Calculated properties

second transition state for Sn–O bond cleavage in Sn(OH)$_3$-OSn(OH)$_3$ (SnO$_2$ cluster model) by H$_3$PO$_4$ in aqueous solution, 1 further explicit water, etchant at 1 mol/L, a path on which the metal first binds the new group; at this point: H transfer
functional: B3LYP-D4/C-PCM
Sn–O_LG distance (LG: leaving group): 2.034 angstrom
absolute value of the imaginary frequency: 680 cm⁻¹

SiH4 adsorbed on Ru/Si-terminated CsCl-type RuSi(110) precovered with 3.1 PF3 per nm², slab cell with a surface area of 0.97 nm²
functional: r2SCAN+rVV10//rev-vdW-DF2
remark: the same calculation in rev-vdW-DF2 missed its lab check on clean surfaces; an adsorbed state may be short-lived; it may split as it lands
coverage-induced change in adsorption energy from the clean surface (positive if weaker): 0.39 eV

hydroxylated monoclinic HfO2(001), with 7.6 bridging OH per nm², then modified (OH replaced by Cl: 5.7 per nm²), recoil ejection of HfCl from the surface, single trajectory, E$_{recoil}$ = 13.77 eV, HfCl with its bridging ligands kicked collectively along the outward normal, 4 Hf–O + 1 Hf–Cl + 1 Cl–Hf bonds to the surface, Hf depth 2.52 Å below the top atom, cell area 1.06 nm², 0 K
functional: r2SCAN molecular dynamics
remark: may be off, as the trajectory didn't conserve energy well
ΔE$_{pot}$(t = 247.3 fs): 9.90 eV
ΔE$_{pot}$(t = 414.84 fs): 10.08 eV
ΔE$_{pot}$(t = 575.34 fs): 10.00 eV

Ba-substituted polar orthorhombic Hf$_{0.5}$Zr$_{0.5}$O$_2$ with Ba on 3.12% of cation sites and 1.56% of the O sites vacant to compensate it, biaxially strained (+1%) (111) film, single Zr$_{16}$Hf$_{15}$BaO$_{63}$ SQS, coherent polarization reversal, O-crossing path through Pbcm (cation planes traversed)
functional: r2SCAN+rVV10
remark: not checked against measurements
ferroelectric switching barrier: 149.0 meV per formula unit
energy of the polarization-reversed state with respect to the starting state, for a fixed dopant arrangement: 2.4 meV per formula unit
P$_s$ = ΔP/2 along the c axis: 65.6 μC cm⁻²
spontaneous polarization P$_s$ perpendicular to the film plane: 37.8 μC cm⁻²

alpha-quartz GeO$_2$ in P3$_1$21, no. 152, missing Ge atom, spin-polarized, total moment 0 μB at charge state 0 and 1 μB at charge state -1, not the lowest-energy structure but a metastable one at charge state 0
functional: HSE06
remark: a lower electronic state was found; it has rearranged away from the named sites; one charge is never the lowest (negative U); one vibration describes it poorly; such values missed their lab check
S$_{HR}$ in charge state 0, from the geometry of charge state -1: 97
ħΩ (charge 0, 0/-1 configuration coordinate): 38 meV
ħΩ (charge -1, 0/-1 configuration coordinate): 53 meV

β-Si$_3$N$_4$(0001) functionalized with NH$_2$ at 6.0/nm² and NH at 6.0/nm², band of the Si-N stretch of NH2 bonded to Si (mixed with the motion of the slab's own bonds; the lower in wavenumber of 2 such; one mode per cell) at the reacting site after the step Ru(chd)(CO)3 → Ru(chd)(CO)2* + CO (chd = 1,3-cyclohexadiene), 1.5 nm² per periodic cell
functional: rev-vdW-DF2
remark: the product may have lower forms
average length of the bonds undergoing the stretching vibration: 1.762 angstrom

thermal ALD of Ir on Ir(111) from Ir(cod)Cp, then O2, doses: 10 Pa for 2 s then 100 Pa for 10 s, with 5 s purges, cod: 1,5-cyclooctadiene
functional: a mean-field microkinetic model on RPBE//rev-vdW-DF2 (worse than guessing on published processes)
remark: this model missed its lab check; the model has no sink for the precursor's carbon, so any that stays limits growth; etching; that may be false, as this functional puts deposition too far uphill; etching may be this functional's error
net number of Ir atoms deposited per unit area per cycle at 100 °C: -40 atoms/nm²
net number of Ir atoms deposited per unit area per cycle at 200 °C: -1300 atoms/nm²
net number of Ir atoms deposited per unit area per cycle at 300 °C: -12000 atoms/nm²
net number of Ir atoms deposited per unit area per cycle at 400 °C: -49000 atoms/nm²

hydroxylated (0001) surface of α-Al$_2$O$_3$ at a bridging OH coverage of 15.3 nm⁻², band of the bend of OH bonded to two Al (the 3rd highest in wavenumber of 3 such; one mode per cell) at the reacting site before the step O-H* + HfBr4 → O-HfBr3* + HBr, 1.4 nm² per periodic cell
functional: PBEsol
remark: such values missed their lab check in r2SCAN+rVV10; less sure, as it couples to atoms that were held
harmonic vibrational wavenumber ν̃: 736 cm⁻¹

substitutional Zn at a top-layer Si site of the Si/Ti-terminated TiSi(210) surface, a > c > b
functional: rev-vdW-DF2
remark: this method missed its lab check on pure metals
energy to replace one silicon atom with zinc using the elemental solids as reservoirs: 1.49 eV
E$_{segr}$ from a like site at 5.0 Å depth to this site (negative if exothermic): 0.31 eV

Mo-site Si substitution at the coincidence interface joining tetragonal MoSi$_2$(110) to Ti(0001), one antisite atom per 0.71 nm², matched at 4:9 surface cells, rotated by 0.1°, Ti strained by 2.8% and 2.5%
functional: PBEsol
remark: the same calculation in r2SCAN missed its lab check; an idealized interface, with no sites tried inside the Ti; the conductor would break within itself first
Rice–Wang ΔW$_{sep}$ per antisite atom, antisite on the Ti fracture surface, negative means embrittling: 0.02 eV

Ga_As near the Al$_2$O$_3$/cation-terminated In$_{0.5}$Ga$_{0.5}$As(001) interface, d = 2.6 Å from interface 1 on the In$_{0.5}$Ga$_{0.5}$As side, upper In$_{0.5}$Ga$_{0.5}$As (001) face with cation termination contacting Al$_2$O$_3$, 2×Ga + 2×In coordination
functional: TASK
remark: one site in one model; a metastable level in HSE06; includes a wider rearrangement of the stack; the same calculation in HSE06 missed its lab check
E$_t$ − E$_v$ (-1/-2), In$_{0.5}$Ga$_{0.5}$As: 0.81 eV

Mo(As) Σ3 (111)/[1-10] symmetric tilt grain boundary, bcc Mo host with As at the boundary, minimum-energy interstitial configuration, one solute per 0.69 nm²
functional: r²SCAN
remark: this method missed its lab check
energy of the segregated solute minus that of the solute on a substitutional site in bulk Mo: -0.82 eV